First-principles data

Crystal	Space group	Method	Re ε_r at 633 nm wavelength	Imaginary permittivity ε″ at 633 nm
nickel boride Ni5B2	#15	r2SCAN	-7.1	17
cesium silver iodide Cs2AgI	#63	r²SCAN+rVV10	2.1	2.9